Simulation summary

- monoclinic Pd2Ni2GeSi3 (#6), ε_biax = +1.5% in the (010) plane: DFT (r2SCAN) density of states N(E) averaged over approximately E_F ± 0.2 eV 0.278 states/eV per atom, energy difference ΔE with respect to the unstrained lattice 3.077 meV per atom, avg. in-plane stress (+ = tension) 1.618 GPa
- tetragonal Ti2CoCu (#123): DFT (LDA) density of states N(E) averaged over approximately E_F ± 0.2 eV 1.308 states/eV per atom, avg. Fermi velocity v_F 2.440 10⁵ m/s